Calculated properties

B3LYP-D4/C-PCM with 12 explicit outer waters gives the aqueous species In(HPO4)(H2O)5⁺ (octahedral, singlet, ligand bound by 1 phosphoryl O, protonated at phosphoryl O; ligand, in any protonation state: phosphate) a mean bond length from In to the ligand's phosphoryl O of 2.144 Å, a mean bond length from In to water of 2.209 Å, a number of hydrogen bonds donated to the outer waters of 9 and a number of hydrogen bonds accepted from the outer waters of 5.